Crystal & Space group & Case & Functional & Remark & Result \\
\hline
5-coordinated surface site of ScF3 (100) & - & top Sc atom (originally bonded to 5 F) carrying 2 CH3 (the surface has 2 F fewer), lateral cell area of 1.62 nm² & r²SCAN+rVV10 & - & Bader charge of the Sc atom 2.11 e; total ligand charge by Bader partitioning -1.10 e; Δz of the Sc atom (positive outward) 0.28 angstrom; shortest Sc–surface bond length 2.00 angstrom; residual coordination number of the Sc atom to the surface 4 \\
unsupported orthorhombic TiO2(100) film (α-PbO2 type, Pbcn, 8 cation layers) & - & indices in the a, b, c = 4.5, 5.5, 4.9 Å setting, adsorbate-free & r²SCAN+rVV10 & not checked against measurements & cation layer 1–2 spacing (surface layer = 1, avg. of both sides) 2.240 angstrom; cation layer 2–3 spacing (surface layer = 1, avg. of both sides) 2.259 angstrom; cation layer 3–4 spacing (surface layer = 1, avg. of both sides) 2.266 angstrom; cation layer 4–5 spacing (surface layer = 1, avg. of both sides) 2.266 angstrom \\
P21/c HfO2 & - & epitaxial constraint: polar phase (001), biaxial strain 0%, orientation chosen by lowest energy for this phase & DFT (r2SCAN) & not checked against measurements & pseudocubic short-axis length 5.030 angstrom; intermediate pseudocubic lattice parameter 5.247 angstrom; largest pseudocubic lattice parameter 5.276 angstrom \\
4H-SiC & - & carbon–hydrogen complex (C_Si–H_i), 4H polytype, charge -1, Cs symmetry, atom: the defect's C, with 1 H and 3 C as neighbours & DFT (r2SCAN) & - & Einstein wavenumber ν̃_E in the stiffest direction with the remaining atoms held fixed 960 cm-1; ν̃_E (intermediate-stiffness axis, all other atoms fixed) 714 cm-1; lowest principal Einstein frequency of the atom with the rest of the lattice held fixed 711 cm-1 \\
aqueous conversion of [Mn(HPO4)(H2O)5] (octahedral, sextet, ligand bound by 1 phosphoryl O, protonated at phosphoryl O) to [Mn(HPO4)(H2O)4] (trigonal bipyramidal, sextet, ligand bound by 1 phosphoryl O, protonated at phosphoryl O) & - & balanced by liquid water; ligand, in any protonation state: phosphate & r²SCAN-D4/SMD//B3LYP-D4 with no outer waters & not checked against measurements & change in standard Gibbs free energy at 25 °C 8.7 kJ/mol \\
wurtzite GaN with Ca on 8.33% of the cation sites and Si on 8.33% of the cation sites & - & stress-free, one quasi-random Ga40Ca4Si4N48 cell, uniform polarization reversal through the layered hexagonal structure & DFT (LDA) & not checked against measurements & ΔE_sw (switching barrier) 409.1 meV per formula unit; energy difference between the reversed and initial states at fixed dopant positions 0.6 meV per formula unit; spontaneous polarisation along c, taken as half the switched charge 134.8 μC/cm² \\
Si2CN4 & Aea2 & Ge on C's site, with chemical potentials relative to the elements of -0.37 eV for Ge and 0 eV for C & r²SCAN with HSE06 band edges + a polaron self-interaction correction & the host itself is unstable; the chemical potentials are unsure; not converged with the cell's size; not checked against measurements & ΔE_f(q = +1) with the Fermi energy at the VBM 2.84 eV \\
Me-amd adsorbed on Al-terminated θ-CuAl2(001) precovered with 10.9 Al per nm² & - & 1.46 nm² cell, Me-amd: N,N'-dimethylacetamidinate & RPBE//rev-vdW-DF2 & the same calculation in rev-vdW-DF2 missed its lab check on clean surfaces & formation energy E_f with respect to gaseous CH4, NH3 and H2 4.11 eV; coverage-induced change in adsorption energy from the clean surface (positive if weaker) 0.04 eV \\
SrHfO3 perovskite & - & (001)-oriented film under +2% biaxial strain, Pnma phase, pseudocubic axes with a ≤ b, single domain, constant strain, T = 0 K & DFT-PBEsol & not checked against measurements & out-of-plane dielectric constant between fields of ±1 MV/cm 28.3; through-thickness polarization induced by a 1 MV/cm field 2.41 μC/cm²; energy stored per unit volume at a through-thickness field of 1 MV/cm 1.21 J/cm³ \\
an isolated pair of neutral Y and Te atoms & - & lowest electronic state found & scalar-relativistic r²SCAN & - & energy gap between the two lowest electronic configurations found at 0.35 Å 0.61 eV; energy gap between the two lowest electronic configurations found at 0.4 Å 0.06 eV; energy gap between the two lowest electronic configurations found at 0.45 Å 0.46 eV; energy gap between the two lowest electronic configurations found at 0.5 Å 0.77 eV; energy gap between the two lowest electronic configurations found at 1.1 Å 0.27 eV; energy gap between the two lowest electronic configurations found at 1.2 Å 0.58 eV \\
wurtzite-type ZnO with cadmium substituted on 41.7% of the cation sites & - & fully relaxed, single Zn28Cd20O48 SQS & hybrid DFT (HSE06) & this method missed its lab check & calculated E_gap (counting any defect levels) 1.72 eV \\
otherwise H-covered Si(001)-2×1 & - & band of the Ge-N stretch of NH2 bonded to Ge (mixed with the wag of NH2 bonded to Ge; the higher in wavenumber of 2 such; one mode per cell) at the reacting site after the step NH3(g) → NH2* + H* (at the two atoms of one dimer (bare Ge and bare Ge)), 2.4 nm² cell & rev-vdW-DF2 & not checked against measurements; the product may have lower forms & surface-normal component of the infrared intensity per cell 0.6 km/mol \\
an isolated pair of neutral Cl and Tc atoms & - & lowest electronic state found, relative to the separate atoms & scalar-relativistic Hartree-Fock & not checked against measurements & interaction potential at an internuclear distance of 1.2 Å 48.62 eV; interaction potential at an internuclear distance of 1.3 Å 32.12 eV; interaction potential at an internuclear distance of 1.4 Å 21.11 eV; interaction potential at an internuclear distance of 1.5 Å 13.31 eV; interaction potential at an internuclear distance of 1.6 Å 7.988 eV; interaction potential at an internuclear distance of 1.8 Å 1.761 eV \\
InGaZnO4 in a low-density amorphous state at 5.24 g/cm³ & - & Ga atom (with a share of the trapped electrons; neighbours O at 1.91, 1.93 and 1.94 Å; nearest metal Zn at 2.57 Å; 1.86 Å from the defect) at an O vacancy (charge 0; the missing O was bonded to 1 In, 2 Ga and 1 Zn; nearest metals Zn at 1.7 Å, Ga at 1.8 Å, Ga at 1.9 Å, In at 2.5 Å and Zn at 3.7 Å) & LAK on r²SCAN geometries & such values missed their lab check; a learned potential made the glass & ⁷¹Ga quadrupole coupling constant (C_Q) -18.2 MHz; asymmetry η_Q of the quadrupole coupling tensor 0.66 \\
gaseous TiHCl3⁻ & - & doublet, anion of: trichlorohydridotitanium & ωB97X-D3(BJ) & - & lowest Hirshfeld spin population on a single Cl atom 0.01; maximum Hirshfeld N_α − N_β on one Cl atom 0.03 \\
monoclinic ZrO2 & P21/c & interstitial N, charge 0, spin 1/2, about C1 symmetry, nucleus: Zr with 7 O at 2.05 to 2.35 Å and 1 N at 2.74 Å, 2.74 Å from the atom with the most spin & r²SCAN on HSE06 geometries & this charge is never the stable one & ⁹¹Zr quadrupole coupling constant C_Q -40.4 MHz; site spin magnetisation (Voronoi-cell integration) 0.004 electrons \\